DFT results

| Compound | Space group | Case | Method | Mean interatomic distance between lanthanum and its 7 nearest neighbouring atoms [Å] | Mean interatomic distance between lutetium and its 7 nearest neighbouring atoms [Å] |
|---|---|---|---|---|---|
| LaLuO3 | P2/m | m/n superlattice, m = 1, n = 1 | HSE06 | 2.476 | 2.406 |